Simulation summary

According to r2SCAN-D4//ωB97X-D3(BJ), the formation of the B(OH)⁺/H⁻ ion pair in electron collisions with free BH(OH) molecules (remark: not checked against measurements) has a minimum energy thermochemically required for the reaction at 0 K of 11.30 eV.
According to transition-state theory on ωB97M-V//r2SCAN+rVV10 with a CCSD(T) cluster correction, the reaction O-H* + SiHCl3 → O-SiHCl2* + HCl (first ligand exchange) on amorphous SiO2 with 4.1 OH per nm² (1.45 nm² cell) (remark: r2SCAN+rVV10 missed its lab check on barriers; one patch of a glass that a learned potential made) has a log10 r (r in s⁻¹ per free site), from the gas phase at 1 Torr and 100 °C of -6.1, a log10 r (r in s⁻¹ per free site), from the gas phase at 1 Torr and 200 °C of -4.7, a log10 r (r in s⁻¹ per free site), from the gas phase at 1 Torr and 300 °C of -3.9, a log10 r (r in s⁻¹ per free site), from the gas phase at 1 Torr and 400 °C of -3.2, a log10 of the rate constant in s⁻¹ from the adsorbed state at 100 °C of -3.0 and a log10 of the rate constant in s⁻¹ from the adsorbed state at 200 °C of 0.0.
At the r2SCAN-D4//ωB97X-D3(BJ) level, the gas-phase dissociative electron attachment e⁻ + Ru(MeCp)(dmpd) → Ru(dmpd) + MeCp⁻ (dmpd: 2,4-dimethylpentadienyl) (remark: not checked against measurements) shows a minimum energy thermochemically required for the reaction at 0 K of 3.66 eV.
At the HSE06-D3(BJ)//r2SCAN+rVV10 level, the etch step (*Ge)3GeH + HCl(g) → (*Ge)2GeHCl + *GeH (HCl breaking the Ge-Ge back bond) on Ge(111), with one H on each top Ge atom (1.25 nm² cell) (remark: its k-points omit Γ, so the gap may be too wide) shows a theoretical band gap of the thin slab before the reaction step, including surface states of 1.82 eV, a slab valence band maximum (VBM) including surface states, relative to vacuum, before reaction of -4.86 eV, a slab conduction band minimum (CBM) including surface states, relative to vacuum, before reaction of -3.04 eV, a theoretical E_g of the thin slab at the TS, surface states included of 1.67 eV and a theoretical E_gap (thin slab, incl. surface states, products adsorbed) of 1.88 eV.
At the B3LYP-D4/C-PCM level, the third transition state in the aqueous cleavage of the Ge-Si bond of Ge(GeH3)2(OH)-SiH3 (a cluster model of SiGe) by OH⁻ (3 further explicit waters, etchant at 1 mol/L, associative path; at this point: H transfer) shows a Ge–Si(leaving group) distance of 4.119 Å and an unsigned wavenumber of the imaginary mode of 1191 cm⁻¹.
According to transition-state theory on ωB97M(2)//PBE0-D3(BJ) with Lindemann falloff, the gas-phase reaction Nb(CH3O)5 → Nb(CH3O)3(HCHO) + CH3OH (remark: the same calculation in ωB97M-V missed its lab check on main-group rates) has a log10 of the rate constant in s⁻¹ at 300 °C in 100 Pa of N2 of -3.9.
According to ωB97M-V/SMD//B3LYP-D4 with 12 explicit outer waters and a learned potential's vibrations, the aqueous conversion of [Y(C2H5O7P2)(OH)(H2O)6]⁻ (square antiprismatic, singlet, ligand bound by 1 phosphoryl O, protonated at alcohol O and phosphoryl O) to [Y(C2H5O7P2)(OH)(H2O)4]⁻ (dodecahedral, singlet, ligand bound by 3 phosphoryl O, protonated at alcohol O and phosphoryl O) (balanced by liquid water; ligand, in any protonation state: 1-hydroxyethane-1,1-diphosphonate) (remark: not checked against measurements; unsure by about 10 kJ/mol) has a standard free energy change ΔG° at 25 °C of 18.0 kJ/mol.
At the r2SCAN level, an interstitial Al atom (Al_i) in hafnium(IV) oxide [P4_2/nmc, #137] (remark: this charge state isn't settled) shows a d_NN(Al–O) at q = +3 of 1.86 Å, a d_NN(Al–O) at q = +2 of 1.84 Å and a d_NN(Al–O) at q = +1 of 1.82 Å.
According to DD-PBE0, a substitutional nitrogen impurity (N_O) in an amorphous oxide of Ga and Zn in the atomic ratio 1:5 (on a fourfold-coordinated O site with Zn neighbors at 1.90, 1.95, 1.99 and 2.06 Å in the defect-free host) (remark: a learned potential made the glass; not checked against measurements, and a related check on crystals missed; a single hole may be bound too weakly; one site in one model) has a U_eff of 0.44 eV.
At the optB88-vdW//rev-vdW-DF2 level, SiHOH* → SiOH* + H* on Mo(321) (remark: not checked against measurements) shows a ΔE of reaction with adsorbates at infinite separation of -0.48 eV.
At the RPBE on rescaled rev-vdW-DF2 geometries level, substitutional Ti at the Ni site 4.2 Å below the Al/Ni-terminated NiAl(110) surface (remark: the same calculation in rev-vdW-DF2 missed its lab check on pure metals) shows a Ti-for-Ni substitutional energy E_subst (reference states: pure solid Ti, pure ferromagnetic solid Ni) of 1.55 eV.
According to DLPNO-CCSD(T)/CBS//B3LYP-D4 plus ωB97M-V/SMD solvation, the aqueous cleavage of the B-N bond of B(OH)2-NHBH2 (a cluster model of boron nitride) by F⁻ (plus 3 explicit H2O, etchant conc. 1 M, proceeding associatively) (remark: this method missed its lab check) has a ΔG of the reactant complex vs. separated reactants (25 °C) of 26.6 kJ/mol, a G_rel of the 1st TS (forming B–F bond, 25 °C, zero at separated reactants) of 55.7 kJ/mol, a Gibbs free energy of the intermediate (adduct) relative to the separated reactants at 25 °C of 26.4 kJ/mol, a ΔG‡ of the second TS (B–N scission with H transfer, 25 °C) measured from the separated reactants of 119.1 kJ/mol and a G(product complex) − G(separated reactants) at 25 °C of -8.0 kJ/mol.